Vacancies created by randomly removing Ta atoms in cubic TaC (space group Fm-3m) (c = 5.8/100 per lattice site, or 12% relative to Ta sites only) was studied in PBEsol (remark: some light atoms bonded to each other), where its atomic RMSD from ideal lattice sites equals 0.09 Å and its largest principal strain against the perfect crystal at equal volume (in any cell, uncertain by up to 2 points) equals 0.2 %. the reaction Rh(CH2CHCH2)(CO)2(g) + AlI3(g) + 1/2 H2(g) → RhAl(s) + CH3CHCH2(g) + 2 CO(g) + 3/2 I2(g) was studied in optB88-vdW//rev-vdW-DF2 (remark: this method missed its lab check, putting depositions too far uphill), where its electronic energy change of the reaction, ΔE equals 1.36 eV, its Gibbs free energy of reaction at 200 °C and 1 bar partial pressure of each gas equals 0.11 eV, its Gibbs free energy of reaction at 300 °C and 1 bar partial pressure of each gas equals -0.15 eV and its Gibbs free energy of reaction at 400 °C and 1 bar partial pressure of each gas equals -0.40 eV. Substitutional Li on the Zn site in monoclinic ZnGaInO4 (space group P2/m) (Ga and Zn ordered in rows, charge 0, spin 1/2, about C1 symmetry, nucleus: Ga with 4 O at 1.84 to 1.87 Å, 2.66 Å from the atom with the most spin) was studied in PBEsol on HSE06 geometries, where its ⁶⁹Ga quadrupolar coupling constant CQ equals 10.4 MHz and its spin density integrated over the atom's Voronoi cell equals -0.002 electrons. Nb on Al's site at the antiphase boundary on (110) in IrAl (space group Pm-3m) (with a shift of 1/2[1-11], after sliding sideways from the ideal structure) was studied in r2SCAN, where its Bader charge on Nb at the site closest to the fault plane equals 1.55 e, its shortest interatomic distance from Nb at the site adjacent to the fault plane (closest site) equals 2.559 Å, its Bader charge on Nb in the bulk-like region far from the fault equals 1.60 e, its Nb nearest-neighbour distance far from the fault plane equals 2.627 Å and its relaxation volume at a bulk-like site far from the fault plane equals 8.2 Å3. The reaction O-H* + HfCpCl3 → O-HfCl3* + CpH (HfCpCl3 = trichloro(cyclopentadienyl)hafnium) on amorphous Al2O3 surface bearing 7.2 OH groups per nm² (in-plane cell area 1.11 nm²) was studied in ωB97M-V//r²SCAN+rVV10 (remark: r2SCAN+rVV10 missed its lab check on barriers; a higher saddle may lie on the way; one patch of a glass that a learned potential made; other bonds change too; the slab has a lower form), where its transition-state energy relative to the separated reactants equals -0.58 eV. Within HISS, substitutional Cu on the Ga site in GaN (spin-polarized, total moment 2 μB at charge state 0 and 1 μB at charge state -1) (remark: such values missed their lab check) is found to have a Franck–Condon relaxation energy in charge state 0 after a vertical transition from charge state -1 of 0.50 eV, a Huang–Rhys factor in charge state 0, starting from the geometry of charge state -1 of 16, an effective phonon energy at charge 0, 0/-1 configuration coordinate of 24 meV, a Franck–Condon relaxation energy in charge state -1 after a vertical transition from charge state 0 of 0.76 eV, a Huang–Rhys factor in charge state -1, starting from the geometry of charge state 0 of 21 and an effective phonon energy at charge -1, 0/-1 configuration coordinate of 32 meV. The reaction O-H* + SiMe(OMe)3 → O-SiMe(OMe)2* + MeOH (first ligand exchange) on a-SiO2 slab with a surface OH concentration of 4.1 per nm² (A_cell = 1.45 nm²) was studied in rev-vdW-DF2//r²SCAN+rVV10 (remark: r2SCAN+rVV10 missed its lab check on barriers; one patch of a glass that a learned potential made), where its E_act (adsorbed reactants → TS) equals 1.21 eV, its transition-state energy relative to the separated reactants equals -0.02 eV, its transition-state energy relative to the adsorbed products equals 1.12 eV and its overall ΔE‡ including the desorption step (greatest rise from any state to any that follows it) equals 1.21 eV. Within r²SCAN+rVV10, one H2O molecule in organosilicate glass (SiCOH) with one methyl group to each Si (modelled as Si22C22O33H66) (at one cell's lowest site, centred 2.51 Å from the nearest atom of the undisturbed glass, closest contact H to O 2.07 Å) (remark: not checked against measurements; the glass is a bond-switching model) is found to have a binding energy of the dissolved species in the host (free gas as zero, negative if bound) of -0.58 eV and a zero-point correction to the dissolution energy of 0.09 eV.